1. Ba3Fe2PbO9 [P-3m1], neutral Pb-on-Fe antisite, 30-atom cell: r2SCAN+rVV10 density of states within about 0.4 eV of the Fermi level 0.070 states/eV per atom, spin polarisation near the Fermi level 89.26 %, net spin moment of the cell 12 μB, largest spin moment on one atom 3.427 μB
2. Nb2TiPtS8 [No. 156], neutral S interstitial, 36-atom cell, from the pure elements: PBEsol (remark: doubtful: it includes the strain energy of another functional's geometry) defect formation energy 1.3 eV
3. Pb3S2Se [P4/mmm]: DD-r2SCANH theoretical widest gap near the Fermi level 0.829 eV, theoretical gap between filled and empty levels 0.829 eV
4. hexagonal CrSi2, Mn-for-Si substitution, 1 in 18: r2SCAN net spin moment of the cell 4.976 μB, largest spin moment on one atom 3.321 μB
5. ordered Mg0.25Cd0.25Zn0.5S [No. 156]: LDA theoretical widest gap near the Fermi level 1.408 eV, theoretical gap between filled and empty levels 1.408 eV
6. (001)-oriented AgMgBa surface [No. 62], 13.5 Å film: HSE12s density of states within about 0.2 eV of the Fermi level 0.646 states/eV per atom
7. HfRhSn [P-62c], neutral Sn vacancy, 36-atom cell: r2SCAN-L density of states within about 0.4 eV of the Fermi level 0.442 states/eV per atom
8. (001)-oriented Cu2V3 surface [No. 139], 13.7 Å film: PET-OMat-S (machine-learned potential) surface energy 1.9 J/m²
9. RhSc3 [No. 62]: r2SCAN volume 21 Å³ per atom
10. Pd2Co5 [No. 12]: LDA (remark: doubtful: it includes the strain energy of another functional's geometry) energy of formation 0.1 eV per atom
11. In8Bi4Se3S [C222]: PET-OMat-S (machine-learned potential) energy of formation -0.2 eV per atom
12. Ag2O3 [No. 43], Bi-for-Ag substitution, 1 in 12: r2SCAN substitution energy -2.5 eV
13. (100)-oriented Cd2OSe surface [No. 62], 9.0 Å film: HSE06 electron affinity 4.4 eV
14. SnCaS2 [No. 129]: LDA (remark: doubtful: the k-points may have missed a band edge, or a crossing of bands) theoretical widest gap near the Fermi level 0.489 eV, theoretical gap between filled and empty levels 0.489 eV
15. Mg2HfO4 [C2/m], (100) surface, 10.6 Å film: HSE06 electron affinity 1.7 eV
16. Cu2AgPd3 [No. 123], neutral missing Pd atom (8-fold site), 24-atom cell: rev-vdW-DF2 (remark: doubtful) density of states within about 0.4 eV of the Fermi level 0.939 states/eV per atom